{"compound": "Mg₂RuAg", "space_group": "P4/mmm, tetragonal", "method": "HSE12s", "bulk modulus [GPa]": 100}
{"compound": "VWB₄", "space_group": "Pmma, orthorhombic", "system": "2/2 superlattice", "method": "PET-MAD-S 1.6 (machine-learned potential)", "bulk modulus [GPa]": 252}
{"compound": "Ti10VCr", "space_group": "P-62m", "system": "1 + 1 superlattice", "method": "SevenNet-0 (machine-learned potential)", "bulk modulus [GPa]": 118}
{"compound": "Pb₂SeS", "space_group": "P4/mmm, tetragonal", "system": "3/3 superlattice", "method": "GGA-PBEsol", "remark": "doubtful: the k-mesh, or the interpolation on it, may be too coarse", "bulk modulus [GPa]": 57}
{"compound": "Pd₃Pt₃Cu₄", "space_group": "P2/c, monoclinic", "system": "2/2 superlattice", "method": "EAM (force field)", "bulk modulus [GPa]": 172}
{"compound": "SiGeS₄", "space_group": "I4̄, tetragonal", "system": "1/1 superlattice", "method": "WC", "bulk modulus [GPa]": 23}
{"compound": "Ti6AgAu", "space_group": "F4132", "system": "2 + 2 superlattice", "method": "PET-OMAD-S (machine-learned potential)", "bulk modulus [GPa]": 126}
{"compound": "ErIrGe₃", "space_group": "I4mm, tetragonal", "method": "MACE-MPA-0 (machine-learned potential)", "bulk modulus [GPa]": 113}
{"compound": "Ba₃SrCa₄Si₄", "space_group": "Pm, monoclinic", "method": "PET-OMat-S (machine-learned potential)", "bulk modulus [GPa]": 32}
{"compound": "Sc6HfZr", "space_group": "P-1", "system": "2 + 2 superlattice", "method": "PET-OMAD-S (machine-learned potential)", "bulk modulus [GPa]": 57}
{"compound": "Pt₂Ag", "space_group": "P3̄m1, trigonal", "method": "GGA-PBEsol", "bulk modulus [GPa]": 225}
{"compound": "Sc₂AsS", "space_group": "R3̄m, rhombohedral", "method": "PET-OMat-S (machine-learned potential)", "bulk modulus [GPa]": 88}